amorphous In-Ga mixed oxide with a molar In-to-Ga ratio of 3:1, In atom (bonded to 6 O; 3.04 Å from the defect) at interstitial H (charge +1; as a hydroxyl; nearest metals Ga at 2.5 Å, In at 2.6 Å, In at 2.9 Å, In at 3.0 Å and In at 3.1 Å); r2SCAN meta-GGA (remark: not checked against measurements; a learned potential made the glass; without the cell's charged background, about 0.2 eV higher per unit of positive charge; with the core hole its sign may differ); initial-state indium 1s core-electron binding energy minus its mean value in the film without defects: 0.29 eV; In 1s binding energy shift in the initial-state approximation, relative to the same atom without the defect: 0.37 eV
amorphous In-Zn mixed oxide with a molar In-to-Zn ratio of 5:1, In atom (bonded to 6 O; 3.94 Å from the defect) at an O vacancy holding one H (charge -1; as H on metal; the missing O was bonded to 4 In; nearest metals In at 2.0 Å, In at 2.2 Å, In at 2.3 Å, In at 2.4 Å and Zn at 3.3 Å); r2SCAN meta-GGA (remark: not checked against measurements; a learned potential made the glass; it may ionize in a larger cell; metals trap two of the electrons, and in HSE06 such forms are almost never as stable as charge +1; without the cell's charged background, about 0.2 eV higher per unit of positive charge; with the core hole its sign may differ); initial-state indium 1s core-electron binding energy minus its mean value in the film without defects: -0.41 eV; In 1s binding energy shift in the initial-state approximation, relative to the same atom without the defect: 0.09 eV
amorphous In-Zn oxide (In:Zn = 2:1), In atom (bonded to 5 O; 2.58 Å from the defect) at two interstitial H from a split H2 (charge 0; as one H on metal and a hydroxyl; the metals nearest to either H are Zn at 1.6 Å, Zn at 1.7 Å, In at 2.6 Å, Zn at 2.6 Å and In at 2.6 Å); r2SCAN meta-GGA (remark: not checked against measurements; a learned potential made the glass; with the core hole its sign may differ); initial-state indium 1s core-electron binding energy minus its mean value in the film without defects: -0.18 eV; In 1s binding energy shift in the initial-state approximation, relative to the same atom without the defect: 0.23 eV